When HfTe [P4/nmm] is calculated with optB86b-vdW, the crystallographic density D<sub>x</sub> is 10.47 g/cm^3, the signed distance to the hull of all other phases (positive above) is 3 meV/atom and the DOS(E<sub>F</sub>) is 0.61 per eV per atom. When a (0001) slab of Ba<sub>3</sub>Si<sub>6</sub>O<sub>12</sub>N<sub>2</sub> [P-3] is calculated with r2SCAN, the VBM depth below vacuum is 4.39 eV. When Mg<sub>2</sub>SrSb<sub>2</sub> [P-3m1] (temperature: 300, mass of: Mg, mass: 65.4) is calculated with Boltzmann equation in the hybrid HSE06, with Mg's mass set to 65.4, the proportion of lattice thermal conductivity due to interband phonon tunnelling at 300 K (Boltzmann transport, HSE06, modified mass for one element) is 1.60 %, the HSE06-BTE ratio of four-phonon to total scattering for heat-conducting modes at T = 300 K, with the mass of one atomic species altered is 7.5 %, the 50% heat accumulation mean free path Λ<sub>50</sub> at 300 K from the Boltzmann transport equation (HSE06, mass substitution on one element) is 22.3 nm, the lattice thermal conductivity along the a axis at 300 K from the Boltzmann transport equation using HSE06, with the mass of one element altered is 4.14 W m-1 K-1, the lattice thermal conductivity along the b axis at 300 K from the Boltzmann transport equation in HSE06 with the atomic mass of one element changed is 4.14 W m-1 K-1 and the lattice thermal conductivity along the c axis at 300 K (BTE, HSE06) with the atomic mass of one element altered is 3.48 W m-1 K-1. We ran r2SCAN on Ir<sub>6</sub>Ba<sub>5</sub>O<sub>18</sub> [Im-3] and found that its atomic volume is 14.5 A^3/atom. We ran Boltzmann equation in r²SCAN, with S's mass set to 79 on EuLi<sub>2</sub>GeS<sub>4</sub> [I-42m] (temperature: 300, mass of: S, mass: 79.0) (remark: without scattering by spins) and found that its b-axis lattice thermal conductivity at 300 K (BTE, r2SCAN) with the atomic mass of one element changed is 2.75 W m-1 K-1 and its lattice thermal conductivity along the c axis at 300 K (BTE, r2SCAN, one element's mass modified) is 2.07 W m-1 K-1. We ran r2SCAN on LaCuOS [P4/nmm] and found that its formation energy per atom is -2.28 eV/atom. When Pd<sub>6</sub>ThPr [Fm-3m] is calculated with r2SCAN, the polarization-dependent reflectance difference (633 nm) is 0 points, the mean interband contribution to Im ε between 800 and 2500 nm is 0.499, the mean absorption cross section per unit volume of a small sphere in water at wavelengths from 700 to 1350 nm is 2.2 μm² per μm³ and the mean absorption cross section per unit volume of a small sphere in water at wavelengths from 400 to 700 nm is 7.6 μm² per μm³. When Bi<sub>8</sub>S<sub>3</sub> [R-3m] is calculated with r2SCAN, the atomic volume is 32.0 A^3/atom.